crystal  case  functional  remark  d33 piezoelectric coefficient [pm/V]  d31 piezoelectric coefficient [pm/V]  d15 piezoelectric coefficient [pm/V]  clamped-film piezoelectric coefficient d33,f along c [pm/V]
Mg and Si co-doped wurtzite AlN (4.17% and 4.17% of cation sites, respectively)  zero pressure, one Al44Mg2Si2N48 SQS, single-domain state  HSE06  the same calculation in r2SCAN+rVV10 missed its lab check  5.3  -2.2  -2.7  4.05
wurtzite GaN doped with 41.7% Y on the cation sites  zero pressure, one Ga28Y20N48 SQS, single-domain state  r²SCAN  the same calculation in r2SCAN+rVV10 missed its lab check  23.2  -10.0  -5.9  10.78